DFT results

When Sc2TiTe4 in Cmmm, No. 65 is calculated with DFT (PBEsol), the polycrystalline longitudinal sound velocity is 4.034 km/s, the speed of sound (shear waves, polycrystal) is 2.343 km/s and the Debye temperature from elastic constants is 260.0 K.

We ran r2SCAN meta-GGA on Ba4Pd3PtTe4 in C2 and found that its polycrystalline longitudinal sound velocity is 3.504 km/s, its speed of sound (shear waves, polycrystal) is 1.822 km/s and its Debye temperature from elastic constants is 196.5 K.